DFT results

Calculations on a neutral vacant Nb site (Va$_{Nb}$) in NbHfSeTe$_{3}$ (space group #6) (24-atom supercell, elemental reference states) with PET-OMAD-S (machine-learned potential) (remark: doubtful: it includes the strain energy of another functional's geometry) yield an energy of formation of 2.81 eV.
Calculations on the (10$\bar{1}$0) surface of CrLiCs$_{2}$Br$_{6}$ (space group #164) (d$_{slab}$ = 6.4 Å) with HSE06 hybrid DFT yield a valence band maximum below the vacuum level of 6.30 eV.